Simulation summary

r2SCAN run on TiPtAg (space group P4/nmm) finished: density of states within about 0.2 eV of the Fermi level = 0.417 states/eV per atom
r2SCAN run on Y2GeS (space group R-3m) finished: formation energy = -1.72 eV per atom
HISS run on AcLuTe3 (space group Cmcm) finished: calculated band gap = 0.98 eV
LDA run on SrCuAsF (space group P4/nmm) finished: density of states within about 0.2 eV of the Fermi level = 0.385 states/eV per atom
r²SCAN+D3(BJ) run on Sc2Li (space group P2_1/m) finished: volume = 22.0 Å³ per atom
evGW0@r²SCAN run on KRb4CuO2Se (space group P4/mmm) finished: calculated smallest direct gap = 2.564 eV
HSE06 run on TaGe2 (space group P6_222), at p = 10 GPa finished: density of states within about 0.2 eV of the Fermi level = 0.295 states/eV per atom
HSE06 run on Zr5Nb3 (space group P4/mmm) finished: density of states within about 0.2 eV of the Fermi level = 1.451 states/eV per atom